First-principles data

Formula & Symmetry & Functional & ρ_calc [g/cm3] & Energy above the convex hull of competing phases [meV per atom] & observed \\
\hline
tetragonal MoNCl3 & #102 & rev-vdW-DF2 & 3.15 & 99 & MoNCl3 (P-1): density 2.93 g/cm³ (X-ray density) \\